Computed values

Compound & Case & Theory & Remark & IP (bulk VBM, average of both sides) [eV] \\
\hline
a free-standing (001) film of 6 cation layers cut from tetragonal (P42/nmc) Hf0.5Zr0.5O2 & indexed on a 3.6 × 3.6 × 5.2 Å cell, Hf and Zr in alternate planes, at +1.5% biaxial strain, bare & one-shot HSE06 on r2SCAN+rVV10 orbitals and geometries & this method missed its lab check; it may have no barrier to the lower form; only metastable; the k-mesh can miss a band edge & 8.65 \\